DFT results

Within HSE06 ΔSCF on r2SCAN+rVV10 geometries, an F atom (bonded to B, and to Hf of the surface; one of 2 alike) of intact adsorbed BF3 on hydroxylated (-111) face of monoclinic-phase HfO2 bearing 2.3 terminal and 2.3 bridging OH groups per square nanometer (coverage 0.76 per nm²) (remark: not checked against measurements) is found to have a F 1s binding energy minus that of F bonded to B in gaseous BF3 of -3.25 eV. Within PBEsol ΔSCF on r2SCAN+rVV10 geometries, an F atom (bonded to W, and to Ru of the surface; F-W 1.99 Å, F-surface Ru 2.25 Å; one of 3 alike) of intact adsorbed WF6 on bare Ru(0001) (coverage 0.99 per nm²) (remark: not checked against measurements) is found to have a BE(F 1s) + Φ(adsorbate-free surface) − BE(F 1s, F bonded to W in WF6 gas) of -4.02 eV. Within PBEsol ΔSCF on r2SCAN+rVV10 geometries, an F atom (bonded to Si of the surface) of reacted NF3 (split into CH3F2N (with CH3 from the slab, with no bond to the surface) and F (on Si)) on (101) surface of α-cristobalite SiO2 with Si-CH3 groups at a coverage of 4.9 nm⁻² (coverage 0.61 per nm²) (remark: not checked against measurements; other products may be lower) is found to have a F 1s binding energy minus that of F bonded to N in gaseous NF3 of -3.28 eV. An F atom (bonded to Al of the surface) of reacted CF3 (split into CF2 (on Ni) and F (on Al)) on clean (110)-oriented NiAl surface (coverage 1.08 per nm²) was studied in PBEsol ΔSCF on r2SCAN+rVV10 geometries (remark: not checked against measurements; other products may be lower), where its BE(F 1s) + Φ(adsorbate-free surface) − BE(F 1s, F bonded to H in HF gas) equals -5.98 eV. An F atom (in F2N; bonded to N; one of 2 alike) of reacted NF3 (split into F2N (on Ge) and F (on Si)) on Si0.5Ge0.5(100)-(2×1), with one H on each dimer atom (coverage 0.82 per nm²) was studied in r2SCAN ΔSCF on r2SCAN+rVV10 geometries (remark: not checked against measurements; one random arrangement of the alloy; other products may be lower; less sure, as electrons probably drifted into a level that the hole pulls down), where its F 1s binding energy minus that of F bonded to N in gaseous NF3 equals -4.39 eV and its final-state contribution to the F 1s core-level shift relative to F bonded to N in gas-phase NF3 equals -2.61 eV. An F atom (in HF, which has no bond to the surface; bonded to H; donating an H bond to F) of reacted F2 (split into HF (with H from the slab, with no bond to the surface) and F (on Al)) on AlN(0001) with 75% NH2 and 25% NH3 on the top-layer Al sites (coverage 1.00 per nm²) was studied in r2SCAN ΔSCF on r2SCAN+rVV10 geometries (remark: not checked against measurements; the slab has an unscreened polarization field; other products may be lower), where its F 1s CLS vs. F-bonded F in gas-phase F2 equals -6.07 eV, its initial-state term of ΔEB(F 1s) relative to F bonded to F in gaseous F2 equals -4.69 eV and its final-state contribution ΔE_final to the F 1s BE shift from F bonded to a neighboring F in gaseous F2 equals -1.38 eV. An F atom (bonded to C; F-C 1.34 Å; one of 3 alike) of intact adsorbed hexafluoroacetylacetone (enol) on Mo(110) (clean surface) (coverage 0.89 per nm²) was studied in r2SCAN ΔSCF on r2SCAN+rVV10 geometries (remark: not checked against measurements), where its core-level F 1s binding-energy shift (relative to F bonded to C in gaseous Hhfac, 1.35 Å from its heavy neighbour, after adding the adsorbate-free surface's work function) equals -2.09 eV, its initial-state part of the F 1s shift (relative to F bonded to C in gaseous Hhfac, 1.35 Å from its heavy neighbour, after adding the adsorbate-free surface's work function) equals -0.22 eV and its final-state (screening) part of the F 1s shift (relative to F bonded to C in gaseous Hhfac, 1.35 Å from its heavy neighbour, after adding the adsorbate-free surface's work function) equals -1.87 eV. An F atom (bonded to Al of the surface; 2.2 Å above the adsorbate-free surface's top heavy atom) of reacted WF6 (split into F4W (on Al and O) and 2 × F (on Al)) on pristine (0001) facet of α-phase Al2O3 (coverage 0.73 per nm²) was studied in HSE06 ΔSCF on r2SCAN+rVV10 geometries (remark: not checked against measurements; other products may be lower), where its F 1s binding energy minus that of F bonded to W in gaseous WF6 equals -4.60 eV.